Simulation summary

Calculations on the reaction O-Ta(NMe2)4* + H2O → O-Ta(NMe2)3(OH)* + HNMe2 (co-reactant's ligand exchange; following O-H* + Ta(NMe2)5 → O-Ta(NMe2)4* + HNMe2; the grafted Ta is bonded to one O and one OH of the surface) on amorphous Ta2O5 with 4.7 OH per nm² (1.27 nm² cell) with r²SCAN+rVV10 (remark: this method missed its lab check on barriers; a barrierless path may exist; one patch of a glass that a learned potential made; the path ends above the lowest product, and the step's own rise may be far lower) yield an overall reaction barrier, maximum energy rise from any state to a subsequent state, including product desorption of 0.94 eV. Calculations on indiffusion of atomic oxygen at the silicon/titanium-terminated TiSi(210) surface (axes b < c < a, 1.0 O atoms/nm², from its most stable site up to 2.15 Å deep to that 2.15 to 4.3 Å deep) with r²SCAN+rVV10 on rescaled rev-vdW-DF2 geometries (remark: not checked against measurements; a host atom moved far off its site) yield an overall energy barrier without zero-point correction of 1.19 eV. With rev-vdW-DF2//r²SCAN+rVV10, we obtain for the etch step *Ga + *SbH2 + HBr(g) → *Ga-Br + SbH3(g) (HBr turning SbH2 into SbH3; once the site has reacted with 2 HBr) on pristine GaSb(110) (lateral cell size: 1.58 nm²) (remark: not checked against measurements; a better way to the gas may need less; a higher saddle may lie on the way; the barrier may be largely the molecule's release from another site; the saddle covers only a later part of the step) an effective barrier (largest energy rise from an earlier to a later state along the pathway, including desorption) of 0.92 eV. Calculations on the ligand transfer F* + NbCl5 → Cl* + NbFCl4, which hands Cl to a top Zn atom (originally bonded to 5 F) on (110) surface of ZnF2 (in-plane supercell area: 1.65 nm2) with HSE06-D3(BJ)//r²SCAN+rVV10 (remark: r2SCAN+rVV10 missed its lab check on barriers; a higher saddle may lie on the way; a lower path may exist; a more strongly bound state lies off this path; the product has a lower form; the saddle may be that of another motion) yield an overall activation energy with desorption included, taken as the largest climb from any state to a later one of 1.70 eV. Calculations on the reaction O-H* + SnMe(NMe2)3 → O-SnMe(NMe2)2* + HNMe2 (first ligand exchange) on non-crystalline InGaZnO4 bearing 6.9 surface OH groups per nm² (computational cell spanning 1.16 nm^2) with rev-vdW-DF2//r²SCAN+rVV10 (remark: r2SCAN+rVV10 missed its lab check on barriers; no saddle was found; one patch of a glass that a learned potential made; the barrier from the intact adsorbed state is unknown) yield an effective barrier with desorption included (largest climb from any state to a later one along the reaction path) of 0.83 eV. Calculations on the reaction O-H* + TiCl4 → O-TiCl3* + HCl (first ligand exchange) on hydroxylated bixbyite Y2O3(111), with 3.1 bridging OH per nm² (1.94 nm² cell) with r²SCAN+rVV10 (remark: this method missed its lab check on barriers; a lower path may exist; other bonds change too) yield an overall reaction barrier, maximum energy rise from any state to a subsequent state, including product desorption of 1.19 eV. Calculations on the ligand transfer F* + AlH(CH3)2 → H* + AlF(CH3)2, which hands H to a top Al atom (originally bonded to 5 F) on AlF3 (amorphous) (in-plane supercell area: 1.39 nm2) with RPBE//r²SCAN+rVV10 (remark: r2SCAN+rVV10 missed its lab check on barriers; a higher saddle may lie on the way; a more strongly bound state lies off this path; one site of one small amorphous model; the barrier may be largely the molecule's release from another site) yield an overall activation energy with desorption included, taken as the largest climb from any state to a later one of 0.80 eV. Calculations on the etch step *Mg + *OH + HBr(g) → *Mg-Br + H2O(g) (HBr turning OH into H2O; once the site has reacted with 1 HBr) on bare MgO(100) (1.41 nm² cell) with r²SCAN+rVV10 (remark: not checked against measurements; a barrierless path may exist; a higher saddle may lie on the way; includes a rearrangement after desorption) yield an effective barrier (largest energy rise from an earlier to a later state along the pathway, including desorption) of 1.26 eV. Calculations on outward N diffusion at Mo(100) (adsorbate density 5.0 N nm⁻² (4/cell), subsurface-to-surface path of the weakest-bound atom between its lowest-energy sites, initial depth up to 2.15 Å, remaining adsorbates on the surface) with rev-vdW-DF2 (remark: not checked against measurements) yield an overall energy barrier without zero-point correction of 0.14 eV, a change in the energy barrier on including zero-point energy of -0.02 eV and a kinetic prefactor (300 °C) of 7.1e+12 s⁻¹. Calculations on inward diffusion of N at the Pt(111) surface (the most weakly bound atom of an adsorbed layer of 10.6 N atoms/nm² (5 per cell), with the others left on the surface, from its most stable site on the surface to that up to 2.15 Å deep) with RPBE on rescaled rev-vdW-DF2 geometries (remark: not checked against measurements; metastable, as a structure with two adatoms bonded lies lower) yield an overall energy barrier without zero-point correction of 1.45 eV. With rev-vdW-DF2//r²SCAN+rVV10, we obtain for the ligand transfer F* + Ga(CH3)3 → CH3* + GaF(CH3)2, which hands CH3 to a top Hf atom (originally bonded to 5 F and 1 O) on amorphous HfO2 with 6.7 F/nm² (in-plane supercell area: 1.19 nm2) (remark: r2SCAN+rVV10 missed its lab check on barriers; a higher saddle may lie on the way; a lower path may exist; a more strongly bound state lies off this path; one patch of a glass that a learned potential made; the barrier may be largely the molecule's release from another site; the saddle may be that of another motion; the surface is metastable, as it has a lower form) an overall activation energy with desorption included, taken as the largest climb from any state to a later one of 1.64 eV. Calculations on the ligand transfer F* + Hacac → acac* + HF, which hands acac to a top Al atom (originally bonded to 3 N and 3 F) on AlN(0001) at θ(F) = 0.75 ML with respect to top-layer Al (in-plane supercell area: 1.33 nm2) with rev-vdW-DF2//r²SCAN+rVV10 (remark: r2SCAN+rVV10 missed its lab check on barriers; a bond has opened before the start, over an unknown barrier; other bonds change too; the barrier may be largely the molecule's release from another site; the polar slab has an unscreened field; the product has a lower form) yield an overall activation energy with desorption included, taken as the largest climb from any state to a later one of 1.73 eV. With rev-vdW-DF2//r²SCAN+rVV10, we obtain for the reaction Cl(g) + H* → HCl(g) (abstraction by a radical) at a surface Si atom on SiC (4H polytype, (0001) face, H-covered) (computational cell spanning 0.98 nm^2) (remark: r2SCAN+rVV10 missed its lab check on barriers; no saddle was found) an effective barrier with desorption included (largest climb from any state to a later one along the reaction path) of 0.28 eV. With r²SCAN+rVV10, we obtain for the etch step *OH + *OH → *O + H2O(g) (H2O forming from OH and a neighbouring OH; once the site has reacted with 2 HF) on clean RuO2(110) surface (in-plane supercell area: 1.18 nm2) (remark: not checked against measurements; a better way to the gas may need less; other bonds change too; r2SCAN+rVV10's magnetism here may be an artefact; the initial surface may have a lower form) an overall activation energy with desorption included, taken as the largest climb from any state to a later one of 3.18 eV. Calculations on H migration toward the Si-terminated (021) face of ZrSi2 from below (axes c < a < b, 1.6 H atoms/nm², from the most stable site within 2.58 Å below the surface to the most stable surface site) with BEEF-vdW on rescaled rev-vdW-DF2 geometries (remark: not checked against measurements) yield an overall energy barrier without zero-point correction of 0.01 eV. With RPBE on rescaled rev-vdW-DF2 geometries, we obtain for indiffusion of atomic chlorine at the silicon/titanium-terminated Ti5Si3(0001) surface (2.1 Cl nm⁻², initial state: lowest-energy site ≤ 2.15 Å deep, final state: lowest-energy site 2.15–4.3 Å deep) (remark: not checked against measurements; run without spin, though it may be magnetic) an overall energy barrier without zero-point correction of 2.81 eV. With r²SCAN+rVV10 on rescaled rev-vdW-DF2 geometries, we obtain for migration of atomic hydrogen out toward the stepped (211) face of rhodium (adsorbate density 15.5 H nm⁻² (11/cell), subsurface-to-surface path of the weakest-bound atom between its lowest-energy sites, initial depth up to 2.15 Å, remaining adsorbates on the surface) (remark: not checked against measurements; the slab may have a lower magnetic state) an overall energy barrier without zero-point correction of 0.13 eV.